First-principles data

## beta-Si3N4, Si_i, charge -3, spin 1/2, about C3h symmetry, nucleus: N with 3 Si at 1.74 to 1.76 Å, 3.77 Å from the atom with the most spin, mean of 6 alike
DD-PBE0 on HSE06 geometries results
isotropic ¹⁴N hyperfine coupling a: 0.05 MHz
axial ¹⁴N hyperfine coupling b (A∥ = a + 2b): 0.25 MHz
quadrupole coupling eQVzz/h of ¹⁴N: -2.46 MHz
net spin on the atom (in its Voronoi cell): 0.009 electrons